Simulation summary

HSE run on RhI3 (rhodium(III) iodide) (space group C2/m) finished: calculated layer band gap = 2.24 eV